Simulation summary

At the DFT-r2SCAN level, keithconnite (Pd₂₀Te₇) (remark: −1.47 eV on another face) shows a CO adsorption energy (r2SCAN) of -1.84 eV. At the r2SCAN+rVV10 level, Ag₃As₂Sr in P3̄m1 shows an E_f of -0.4 eV atom⁻¹. According to r2SCAN+rVV10, HfO₄Zr(101̄) surface in P2₁/c has a γ_surf of 1.6 J/m^2. Measurements on Cr2Ti (C14, P63/mmc) find a bulk modulus of 159 GPa. According to DFT-r2SCAN, Cr₂Ti in Fd3̄m has a bulk elastic modulus of 213 GPa. At the r2SCAN+rVV10 level, GaLa₆Si₂(112̄0) surface in P6̄2m shows a γ_surf of 1.0 J/m^2. According to DFT-r2SCAN, Cd₂Hg₂MgTe₅ in I4̄m2 has a magnetic moment per atom of 0.0 μB per atom. At the DFT-r2SCAN level, the (001) surface of VZn2 in I4/mmm shows a vacuum work function of 4.4 eV. At the DFT-r2SCAN level, the (100) surface of MgPd5Sb in P4/mmm shows a γ_surf of 1.4 J/m^2.